Computed values

| formula | symmetry | theory | result |
|---|---|---|---|
| strontium aluminum germanide (Sr2Al7Ge) | P4mm | r2SCAN | nearest neighbours (Al–Ge) 2.56 Å; nearest neighbours (Al–Al) 2.64 Å; nearest neighbours (Sr–Al) 3.41 Å |
| ZnC2O4·4H2O | P3121 | r²SCAN+rVV10 | mean electron effective mass 13.00 electron masses |
| CSbY2 | R-3m | r2SCAN | plasma frequency 4.48 eV; rms Fermi velocity 8.16 ×10⁵ m/s; resistivity times mean free path 21.1 ×10⁻¹⁶ Ω m²; lowest plasma frequency 0.97 eV; highest plasma frequency 5.44 eV; resistivity times mean free path along best axis 14.5 ×10⁻¹⁶ Ω m² |
| Ni2RhPt5 | Pbam | r2SCAN | states at the Fermi level 1.22 per eV per atom |